DFT results

cubic In2O3, substitutional Ga on the In site next to substitutional N on the O site, charge 0, spin 1/2, on the In site with 6 O at a mean 2.19 Å, about C1 symmetry, nucleus: In with 5 O at 2.15 to 2.23 Å and 1 N at 2.18 Å, 2.18 Å from the atom with the most spin | PBEsol on HSE06 geometries (remark: the isotropic part lacks core polarization) | isotropic hyperfine coupling constant a_iso for ¹¹⁵In -184 MHz | axial hyperfine parameter b for indium-115 (with A∥ = a + 2b) -1.38 MHz